First-principles data

formula & space group & system & method & remark & zero-phonon line for electron capture in charge state 0 [eV] & E_rel (e⁻ capture at q = 0) [eV] & average phonon energy for electron capture in charge state 0 [meV] & HR factor S, lower limit (e⁻ capture, charge state 0) & classical electron capture barrier for charge state 0 [eV] & emission linewidth at 300 K for electron capture by the 0 charge state [eV] \\
\hline
Ga3AlP4 & P-43m & Mn on Al's site, an ordered alloy & r2SCAN with HSE06 band edges & this method missed its lab check on levels & 1.59 & 0.23 & 31 & 7.2 & 2.06 & 0.27 \\